Bi2HfV3 (space group Cmcm) by r2SCAN meta-GGA (remark: doubtful: the cell and its end members may not have kept one structure) => excess enthalpy over a mechanical mixture of I4/mmm V2Bi and I4/mmm Hf2Bi -70.40 meV atom⁻¹